Simulation summary

When the reaction O-H* + MoO2Cl2 → O-MoO2Cl* + HCl at a full inhibitor layer of octylphosphonic acid (bound by OctPO3H2 → OctPO3H2*; 4.5 per nm²) on amorphous Al2O3 surface with an OH density of 7.2 nm⁻² (1.11 nm² cell) is calculated with rev-vdW-DF2//r²SCAN+rVV10 (remark: not checked against measurements; an unconfirmed saddle; one patch of a glass that a learned potential made; the reference layer relaxed to a lower form; the slab has a lower form), the E_TS − E(separated reactants) is 1.97 eV and the energy barrier with respect to the adsorbed state is 2.30 eV.
When the reaction Hf(NMe2)4 → HfC8H24N4(H)* (in which the surface's O-H bond parts, with what it took from the surface in brackets; Hf(NMe2)4 = tetrakis(dimethylamido)hafnium) at a full inhibitor layer of 1-octanethiol (bound by OctSH + OH* → C8H17S* + H2O; 4.2 per nm²) on amorphous HfO2 surface with an OH density of 6.7 nm⁻² (1.19 nm² cell, gas at 10 Pa) is calculated with transition-state theory on optB88-vdW//r²SCAN+rVV10 (remark: not checked against measurements; from a constrained structure, not a true saddle; one patch of a glass that a learned potential made; with estimated vibrations), the common logarithm of the forward reaction rate coefficient (per second, from the adsorbed state) at 250 °C is -29.2.
When the reaction Mo(CO)6 → Mo(CO)5* + CO* at a full inhibitor layer of octylphosphonic acid (bound by OctPO3H2 → PC8H18O3* + ½ H2; 5.9 per nm²), less one molecule per cell, on Mo(110) (clean surface) (1.54 nm² cell, gas at 10 Pa) is calculated with transition-state theory on rev-vdW-DF2//r²SCAN+rVV10 (remark: not checked against measurements; from a constrained structure, not a true saddle; other bonds change too; the final products' energy is unknown; the inhibitors move aside, over an unknown barrier; the reference layer relaxed to a lower form; the top may be a constrained point on the way into the layer; with estimated vibrations), the base-10 logarithm of the per-site net rate in s⁻¹ at 150 °C, assuming no competing reactions is -51.4, the base-10 logarithm of the per-site net rate in s⁻¹ at 250 °C, assuming no competing reactions is -42.3 and the base-10 logarithm of the per-site net rate in s⁻¹ at 350 °C, assuming no competing reactions is -36.1.
We ran RPBE//r²SCAN+rVV10 on the reaction C8H18O3P* + H2O → OctPO3H2 + OH* at a full inhibitor layer of octylphosphonic acid (bound by OctPO3H2 → PC8H18O3* + ½ H2; 5.7 per nm²) on Ru(0001) (clean surface) (1.57 nm² cell) (remark: r2SCAN+rVV10 missed its lab check on layers' densities and losses; a higher saddle may lie on the way; includes a rearrangement of the surface; other bonds change too) and found that its energy barrier with respect to the adsorbed state is 3.83 eV.
When the reaction Hf(NMe2)4 → Hf(NMe2)3* + NMe2* (Hf(NMe2)4 = tetrakis(dimethylamido)hafnium) at a full inhibitor layer of aniline (bound by aniline → C6H6N* + ½ H2; 3.9 per nm²) on Cu(100) (clean surface) (1.01 nm² cell) is calculated with r²SCAN+rVV10 (remark: an unconfirmed saddle; the inhibitors move aside, over an unknown barrier), the atoms-in-molecules (AIM) charge of the reacting Cu atom at the transition state is 0.23 e, the atoms-in-molecules (AIM) charge of the reacting Hf atom at the transition state is 2.34 e and the atoms-in-molecules (AIM) charge of the reacting N atom at the transition state is -1.13 e.
We ran transition-state theory on r²SCAN+rVV10 on the reaction O-H* + Hf(MeCp)2Me(OMe) → O-Hf(MeCp)2(OMe)* + CH4 (Hf(MeCp)2Me(OMe) = methoxo(methyl)bis(methylcyclopentadienyl)hafnium) on TiN(111) capped by 1 ML O in the next-layer N positions, with one in three O bearing H (1.62 nm² cell, gas at 10 Pa) (remark: this method missed its lab check on sticking probabilities; a lower path may exist) and found that its Arrhenius activation energy for reaction from the adsorbed state (250 °C) is 0.95 eV, its log10 A (s⁻¹), reaction from the adsorbed state, 250 °C is 12.4, its common logarithm of the forward reaction rate coefficient (per second, from the adsorbed state) at 250 °C is 3.3, its log10 of the reverse rate constant in s⁻¹ at 250 °C is -5.0 and its decadic logarithm of the reaction probability per incident molecule at 250 °C is -5.0.
When MoCl5 adsorbed on a full inhibitor layer of (dimethylamino)trimethylsilane (bound by SiMe3(NMe2) + H* → SiC3H9* + C2H7N; 3.4 per nm²) on Si(100)-(2×1), with one OH and one H on each dimer, and every OH on the same side of the row (1.18 nm² cell) is calculated with optB88-vdW//r²SCAN+rVV10 (remark: not checked against measurements), the non-dissociative adsorption energy (negative if bound) is -0.81 eV.
We ran transition-state theory on optB88-vdW//r²SCAN+rVV10 on bis(ethylcyclopentadienyl)ruthenium adsorbed on a full inhibitor layer of (tert-butyl)(dimethylamino)dimethylsilane (bound by SiMe2(tBu)(NMe2) + H* → SiC6H15* + C2H7N; 2.1 per nm²), less one molecule per cell, on amorphous SiO2 with 4.1 OH per nm² (1.45 nm² cell) (remark: not checked against measurements; one patch of a glass that a learned potential made; the slab has a lower form; with estimated vibrations) and found that its Arrhenius activation energy for molecular desorption (250 °C) is 1.14 eV, its log10 of the molecular desorption rate constant in s⁻¹ at 150 °C is 4.7, its log10 of the molecular desorption rate constant in s⁻¹ at 250 °C is 7.3 and its log10 of the molecular desorption rate constant in s⁻¹ at 350 °C is 9.0.
We ran r²SCAN+rVV10 on the reaction Ge-H* + MoOCl4 → Ge-Cl* + MoHOCl3 on hydrogen-passivated Si0.5Ge0.5(100)-(2×1) surface with a single H on every dimer atom (1.22 nm² cell) (remark: this method missed its lab check on barriers; one random arrangement of the alloy) and found that its E_TS − E(separated reactants) is 0.00 eV.
When the reaction N-H* + Mn(iPr-amd)2 → N-Mn(iPr-amd)* + HiPr-amd (Mn(iPr-amd)2 = bis(N,N'-diisopropylacetamidinato)manganese) on amorphous Si3N4 with 4.3 NH2 and 4.3 NH per nm² (2.33 nm² cell, gas at 10 Pa) is calculated with transition-state theory on rev-vdW-DF2//r²SCAN+rVV10 (remark: this method missed its lab check on sticking probabilities; a higher saddle may lie on the way; its edge-sharing tetrahedra may be unusually reactive; one patch of a glass that a learned potential made; the slab has a lower form), the log10 of the reverse rate constant in s⁻¹ at 250 °C is 11.7 and the decadic logarithm of the reaction probability per incident molecule at 250 °C is -2.6.
We ran transition-state theory on r²SCAN+rVV10 on H2 adsorbed on a full inhibitor layer of aniline (bound by aniline → C6H6N* + H*; 4.5 per nm²) on bare C54-TiSi2(001) slab (1.57 nm² cell, gas at 10 Pa) (remark: this method missed its lab check on layers' densities and losses; the slab has a lower form) and found that its common logarithm of the fraction of sites occupied by the intact molecule at equilibrium at 250 °C, disregarding reactions is -9.0.
When the reaction Mo(cht)(CO)3 → C10H7MoO3* + H* (by C-H scission; Mo(cht)(CO)3 = tricarbonyl(cycloheptatriene)molybdenum) at a full inhibitor layer of ethanol (bound by EtOH → C2H5O* + ½ H2; 6.7 per nm²) on bare W(110) (1.48 nm² cell) is calculated with r²SCAN+rVV10 (remark: not checked against measurements; a product has no bond to the surface, and might desorb; the inhibitors move aside, over an unknown barrier), the adsorbed-product state energy with respect to the isolated reactants is 0.45 eV.
We ran transition-state theory on optB88-vdW//r²SCAN+rVV10 on the reaction Ru(tmm)(CO)3 → Ru(tmm)(CO)2* + CO* (Ru(tmm)(CO)3 = tricarbonyl(trimethylenemethane)ruthenium) at a full inhibitor layer of butylphosphonic acid (bound by BuPO3H2 → PC4H10O3* + ½ H2; 5.4 per nm²) on bare Co(0001) (1.47 nm² cell, gas at 10 Pa) (remark: not checked against measurements; a surface atom is drawn up, over an unknown barrier; from a constrained structure, not a true saddle; with estimated vibrations) and found that its Arrhenius activation energy for reaction from the adsorbed state (250 °C) is 4.24 eV, its common logarithm of the forward reaction rate coefficient (per second, from the adsorbed state) at 250 °C is -28.4 and its decadic logarithm of the reaction probability per incident molecule at 250 °C is -42.7.
We ran transition-state theory on HSE06-D3(BJ)//r²SCAN+rVV10 on the reaction Ru(tmm)(CO)3 → C7H5O3Ru* + H* (by C-H scission, and then H2O leaves to the gas; Ru(tmm)(CO)3 = tricarbonyl(trimethylenemethane)ruthenium) at a full inhibitor layer of butylphosphonic acid (bound by BuPO3H2 → PC4H10O3* + H*; 2.8 per nm²), less one molecule per cell, on native cobalt oxide, modelled as wurtzite CoO(0001) with 5.7 bridging OH/nm² (1.40 nm² cell, gas at 10 Pa) (remark: not checked against measurements; from a constrained structure, not a true saddle; the highest top is that of the by-product's leaving; the true top may be higher; with estimated vibrations) and found that its common logarithm of the forward reaction rate coefficient (per second, from the adsorbed state) at 250 °C is -5.0.
We ran transition-state theory on optB88-vdW//r²SCAN+rVV10 on the reaction Ru(EtCp)2 → C14H17Ru* + H* (by C-H scission; Ru(EtCp)2 = bis(ethylcyclopentadienyl)ruthenium) on bare NiAl(110) (0.92 nm² cell, gas at 10 Pa) (remark: r2SCAN+rVV10 missed its lab check on sticking probabilities; assumes that the H is carried off; crowded by its periodic images) and found that its base-10 logarithm of the per-site net rate in s⁻¹ at 150 °C, assuming no competing reactions is 1.2, its base-10 logarithm of the per-site net rate in s⁻¹ at 250 °C, assuming no competing reactions is 0.9, its base-10 logarithm of the per-site net rate in s⁻¹ at 350 °C, assuming no competing reactions is 0.7 and its base-10 logarithm of the per-site net rate in s⁻¹ at 450 °C, assuming no competing reactions is 0.6.
When the reaction Ru(EtCp)2 → C14H17Ru* + H* (by C-H scission; Ru(EtCp)2 = bis(ethylcyclopentadienyl)ruthenium) at a full inhibitor layer of aniline (bound by aniline + OH* → C6H6N* + H2O; 2.7 per nm²), less one molecule per cell, on amorphous MoO3 slab with a surface OH density of 4.1 per nm², modeling the native oxide on molybdenum (1.46 nm² cell) is calculated with HSE06-D3(BJ)//r²SCAN+rVV10 (remark: not checked against measurements; from a constrained structure, not a true saddle; one patch of a glass that a learned potential made), the E_TS − E(separated reactants) is 0.28 eV, the energy barrier with respect to the adsorbed state is 1.37 eV and the E_TS(inhibited) − E_TS(uninhibited), each at its best site is 0.28 eV.